DFT results

According to r2SCAN, GeSbTi (Pnma) has a formation energy per atom of -0.40 eV/atom. In experiments on F2Pb (Pnma), the formation enthalpy is -677 kJ/mol (orthorhombic, 298 K). At the r2SCAN level, cotunnite-type F₂Pb shows a formation energy per atom of -2.48 eV/atom. At the r2SCAN level, KLaO₂ (P6₃/mmc) (no spin) shows a formation energy per atom of -2.74 eV/atom. At the PBE level, CsKSn₄Sr (R3m) shows a formation energy per atom of -0.36 eV/atom. At the r²SCAN+U level, LiNi2FeO4 (P4122) shows a formation energy per atom of -1.59 eV/atom. At the HSE06 level, Ni₃Rb₂Se₄ (Fddd) shows a formation energy per atom of -0.87 eV/atom. Experiment gives C2Ca (I4/mmm) a formation enthalpy of -62.7 kJ/mol, or -0.217 eV/atom (298 K). At the r2SCAN level, C₂Ca (Cmcm) shows a formation energy per atom of -0.08 eV/atom. At the r2SCAN level, BNaS₂Ta₂ (R-3m) (no spin) shows a formation energy per atom of -1.16 eV/atom. According to r2SCAN, MgS₂Zr (P6₃/mmc) (no spin) has a formation energy per atom of -1.66 eV/atom. At the PBE level, BaLiNbO₄ (Cc) shows a formation energy per atom of -2.72 eV/atom. According to r²SCAN+U+rVV10, Br₂Cl₂W (Cmmm) has a formation energy per atom of -0.75 eV/atom. At the r²SCAN+rVV10 level, F₄MnNa (P2₁/c) shows a formation energy per atom of -2.98 eV/atom. According to PBEsol, CsSrRu4As4 (P4/mmm) has a formation energy per atom of -0.53 eV/atom. In the lab, As2Cd3 (I41/acd) shows a formation enthalpy of -41.84 kJ/mol (298.15 K). According to r²SCAN+rVV10, As₂Cd₃ (Pn-3m) has a formation energy per atom of 0.02 eV/atom. As measured, CrS (C2/c) has a formation enthalpy of -155.6 kJ/mol, or -0.8063 eV/atom (monoclinic, 298 K). According to r2SCAN, monoclinic CrS has a formation energy per atom of -0.89 eV/atom. According to r2SCAN, Ru2VSi (Fm-3m) has a formation energy per atom of -0.64 eV/atom.